First-principles data

According to rev-vdW-DF2, atomic H adsorbed on Ru(10-15) precovered with 1.8 (EtCp) per nm² (1.69 nm² cell) has an adsorbate net charge from Bader charge analysis of -0.29 e, an adsorption-induced work function change of -0.03 eV and a largest harmonic frequency of the adsorbed species of 1128 1/cm.